DFT results

Formula; Space group; Functional; Formation energy [eV per atom]
Y2NiN2; I4/mmm, tetragonal; r2SCAN; -1.48
Ti5Co6In; Cmmm, orthorhombic; r2SCAN; -0.37
Ba2FePtO6; Fm-3m, cubic; r²SCAN+U; -2.00
HgCdF6; R-3, rhombohedral; r2SCAN; -1.51